First-principles data

We ran r2SCAN on r2SCAN+rVV10 geometries on a surface Pt atom (bonded to 12 Pt; 3.5 Å below the surface's top heavy atom; one of 16 alike) of Pt(111)-(2×2) with 0.25 ML of O in fcc sites and found that its spread of the Pt 4f7/2 initial-state shifts across like atoms (highest minus lowest) is 0.21 eV.